Relaxed structures from a DFT study of these cases:
- Ca5Zr4O13 (Cmc21)
- Ruddlesden-Popper Ca5Zr4O13; stress-free
- perovskite CaZrO3; stress-free
- rock-salt CaO; stress-free

They can include metastable forms, forms that only their symmetry keeps from distorting, and reference structures, such as a clean host or a free molecule. Many lattices were held, and may come from another functional. Learned potentials proposed many of the starting structures, and made any amorphous part.

A crystal, started in the Ruddlesden–Popper n = 4 structure (Ca5Zr4O13), relaxed in PBEsol with the lattice free:
{"group": "Cmc2_1", "cell": {"a": 35.655, "b": 5.577, "c": 5.76}, "sites": [["Ca", "4a", 0, 0.2632, 0.4448], ["Ca", "8b", 0.1111, 0.2378, 0.5481], ["Ca", "8b", 0.2186, 0.2441, 0.4386], ["O", "4a", 0, 0.1404, 0.0392], ["O", "8b", 0.0429, 0.4475, 0.6959], ["O", "8b", 0.0688, 0.0518, 0.2957], ["O", "8b", 0.1115, 0.3591, 0.9538], ["O", "8b", 0.1552, 0.0563, 0.3024], ["O", "8b", 0.1803, 0.4472, 0.6979], ["O", "8b", 0.223, 0.1476, 0.0423], ["Zr", "8b", 0.0558, 0.2502, 0.9965], ["Zr", "8b", 0.1679, 0.2502, 0.9946]]}

A crystal, started in the Ruddlesden–Popper n = 4 structure (Ca5Zr4O13), relaxed in r2SCAN+rVV10 with the lattice free:
{"group": "Cmc2_1", "cell": {"a": 35.739, "b": 5.588, "c": 5.773}, "sites": [["Ca", "4a", 0, 0.2627, 0.4448], ["Ca", "8b", 0.1111, 0.2378, 0.5486], ["Ca", "8b", 0.2186, 0.2449, 0.4384], ["O", "4a", 0, 0.1411, 0.039], ["O", "8b", 0.043, 0.4467, 0.6956], ["O", "8b", 0.0686, 0.0525, 0.2963], ["O", "8b", 0.1115, 0.3588, 0.9543], ["O", "8b", 0.1551, 0.0562, 0.3018], ["O", "8b", 0.1802, 0.447, 0.6979], ["O", "8b", 0.223, 0.148, 0.0417], ["Zr", "8b", 0.0558, 0.2503, 0.9966], ["Zr", "8b", 0.1679, 0.2501, 0.9946]]}

A crystal, started in the Ruddlesden–Popper n = 4 structure (Ca5Zr4O13), relaxed in LDA with the lattice free:
{"group": "Cmc2_1", "cell": {"a": 35.284, "b": 5.52, "c": 5.716}, "sites": [["Ca", "4a", 0, 0.2644, 0.4427], ["Ca", "8b", 0.1113, 0.2366, 0.5505], ["Ca", "8b", 0.2188, 0.2458, 0.4364], ["O", "4a", 0, 0.1371, 0.0413], ["O", "8b", 0.0425, 0.4466, 0.6955], ["O", "8b", 0.0693, 0.0527, 0.2965], ["O", "8b", 0.1116, 0.3625, 0.9518], ["O", "8b", 0.1549, 0.0572, 0.3026], ["O", "8b", 0.1808, 0.4465, 0.6972], ["O", "8b", 0.2232, 0.1441, 0.044], ["Zr", "8b", 0.0559, 0.2502, 0.9966], ["Zr", "8b", 0.168, 0.2501, 0.9945]]}
